Computed values

## Al6PSb5 (space group Pmmm), at 4.5 GPa
r²SCAN results
volume: 20 Å3/atom

## tetragonal BiFeO3
LDA results
remark: doubtful: it includes the strain energy of another functional's geometry
formation energy from the elements: -1.5 eV atom⁻¹

## Nb11Mo (space group Immm), on the lattice of V11Mo
HSE12s results
remark: doubtful: it relaxed to a cell whose proportions differ from the given one's by over 8%
density of states N(E) averaged over approximately E_F ± 0.4 eV: 0.674 states/eV per atom

## Ba4Co4SiGe3 (space group I4mm), +1% biaxial strain in the (001) plane
r²SCAN results
out-of-plane strain ε_⊥ for the (001) orientation: -0.844 %

## SrAuTeF (space group P4/nmm, tetragonal)
PBEsol+D3 results
calculated E_g^dir: 0.696 eV

## Ba2PdNiSb2 (space group P-6m2, hexagonal)
HISS results
calculated bandgap energy: 0.0 eV

## HgPb3Se2Te2 (space group R3m, rhombohedral)
HSE06 results
formation energy from the elements: -0.4 eV atom⁻¹

## Au3AgBi2In2 (space group Cm, monoclinic)
GGA-PBEsol results
density of states N(E) averaged over approximately E_F ± 0.4 eV: 0.382 states/eV per atom
relative energy vs. Pmmm ordering: -52.26 meV per atom

## GaB4NP4 (space group R3m, rhombohedral)
AM05 results
density of states N(E) averaged over approximately E_F ± 0.2 eV: 0.124 states/eV per atom

## MnFe4Pt3Pd4 (space group Pmmm, orthorhombic), on the lattice of MnFe4Pt3Ni4
GGA-PBEsol results
polycrystalline longitudinal sound velocity: 5.954 km/s
speed of sound (shear waves, polycrystal): 3.030 km/s
θ_D^el: 439.5 K

## Sn6Ge5Si5 (space group P3m1, trigonal)
r²SCAN results
formation energy from the elements: 0.1 eV atom⁻¹

## Xe (space group Fm-3m, cubic), at 4.5 GPa
PET-OMat-S+D3(BJ) (machine-learned potential) results
volume: 40 Å3/atom

## Zr5Zn2Al (space group I4/mmm, tetragonal)
BEEF-vdW results
formation energy from the elements: -0.3 eV atom⁻¹

## N-Nb2O5 (space group C2/m), -3.6% biaxial strain in the (001) plane
HSE06 results
maximum first-shell O–neighbour separation r_max: 1.966 Å
out-of-plane strain ε_⊥ for the (001) orientation: 1.468 %

## GdAlH6 (space group R-3m, rhombohedral), on the lattice of PrAlH6
HSE06 results
largest on-site spin moment: 6.859 μB

## BeCu2GeS4 (space group Ama2, orthorhombic)
GGA-PBEsol results
remark: doubtful: it relaxed to a cell whose proportions differ from the given one's by over 8%
volume: 17 Å3/atom

## Ag2GaO4 (space group I41/a)
MACE-MPA-0 (machine-learned potential) results
volume: 12 Å3/atom

## K4TlInCl6 (space group C2/m), +1.5% biaxial strain in the (010) plane
PET-OMAD-S (machine-learned potential) results
volume: 31 Å3/atom

## NiTe2 (space group Cmcm, orthorhombic)
rVV10 results
density of states N(E) averaged over approximately E_F ± 0.2 eV: 0.575 states/eV per atom
energy difference ΔE with respect to the R-3m phase: 7.35 meV per atom

## TaAgGa2 (space group P4/mmm, tetragonal)
HSE06 results
calculated bandgap energy: 0.0 eV

## Ba2CoNi3P8 (space group P-4m2, tetragonal)
r²SCAN results
volume: 17 Å3/atom

## HfS3 (space group P21/m, monoclinic), +3% uniaxial strain along [100], other dimensions held
GLLB-SC results
hole eff. mass (directional harmonic avg.): 0.872 mₑ

## Pb3MgS4 (space group Cmmm, orthorhombic)
mBJ results
calculated E_g^dir: 0.969 eV

## HfTi5Sn2O (space group Cm, monoclinic)
PBEsol+DMFT results
largest screened d-shell local moment in the paramagnetic phase: 0.296 μB
max. instantaneous d moment: 1.672 μB
effective mass enhancement: 1.320